Simulation summary

| formula | space group | case | method | remark | result |
|---|---|---|---|---|---|
| beta-Ga2O3 | C2/m, No. 12 | P on the O site, charge +2, spin 1/2, on the O site with 3 Ga at a mean 1.91 Å, about C1 symmetry, nucleus: Ga with 5 O at 1.92 to 2.09 Å and 1 P at 2.38 Å, 2.38 Å from the atom with the most spin | hybrid DFT (HSE06) | this charge is never the stable one; the isotropic part lacks core polarization | principal ⁶⁹Ga hyperfine value (smallest in size) 128 MHz; principal ⁶⁹Ga hyperfine value (middle in size) 129 MHz; principal ⁶⁹Ga hyperfine value (largest in size) 169 MHz |
| the gas-phase ligand exchange MoCl4 + BH3 → MoHCl3 + BH2Cl | - | - | r²SCAN-D4//ωB97X-D3(BJ) | not checked against measurements | reaction enthalpy at 298 K 10.6 kJ/mol |
| polar o-phase (Pca21) ZrO2 containing uncompensated O vacancies at a site concentration of 1.56% | - | Zr32O63 cell, film with (001) orientation at 0% equibiaxial strain | r²SCAN+rVV10 | - | mean Born effective charge of Zr 5.34 e; mean Born effective charge of O -2.71 e |
| amorphous SiO2 with 4.1 Si-CH3 per nm² | - | reaction MoCl5 → MoCl4(CH3)* + Cl* (in which the surface's Si-C bond parts, with what it took from the surface in brackets), 1.45 nm² cell, gas at 10 Pa | transition-state theory on HSE06-D3(BJ)//r²SCAN+rVV10 | r2SCAN+rVV10 missed its lab check on sticking probabilities; may include the release of crowding strain; one patch of a glass that a learned potential made; the slab may have a lower form | Arrhenius activation energy of the reaction from the adsorbed state (250 °C) 2.14 eV; log10 of the rate constant of the reaction from the adsorbed state in s⁻¹ (250 °C) -9.3; log10 of the reverse rate constant in s⁻¹ (250 °C) -9.1; log10 of the reaction probability per collision (250 °C) -19.9 |